Q: What does N12 give for CuAl [Cmcm]?
A: The formation energy is -0.15 eV per atom.
As measured, CuAl (C2/m) has a formation enthalpy of -9.8 kcal/mol (298 K).

Q: What does GGA-PBEsol give for BaTl2Se2O8 [R-3m] (remark: doubtful)?
A: The hole effective mass mh* harmonically averaged over directions is 2.458 mₑ.